Simulation summary

orthorhombic Cl₅Cs₂FPb₂ (space group #38) by PBEsol+D3(BJ) -> calculated E_g 2.34 eV
Mo2SSe3 (space group P3m1), Nb substituting for Mo (next to 6 Se), 12.5% Nb by PBE (remark: doubtful) -> total magnetization of the cell 0.000 μB, largest single-site spin moment (m_max) 0.000 μB
monoclinic Al₂GaN₃ (space group #8) by LDA (remark: doubtful: it includes the strain energy of another functional's geometry) -> formation energy from the elements -1.44 eV per atom
monoclinic GeSi₄ (space group #8), neutral Ge-site vacancy (site 2 of 2), cell size N_atoms = 30 by PBE -> average outward displacement of the defect's nearest neighbors -0.328 Å, maximum atomic displacement in the host lattice 0.413 Å